hexagonal tungsten carbide, uniaxial strain ∥ [0001]: +0.8% by hybrid DFT (HSE06) → frequency of the lowest Γ-point optical mode (negative values denote imaginary frequencies) 574.7 cm⁻¹
BaAgAl2Si (space group Imm2) by PET-MAD-S 1.6 (machine-learned potential) → frequency of the lowest Γ-point optical mode (negative values denote imaginary frequencies) 57.53 cm⁻¹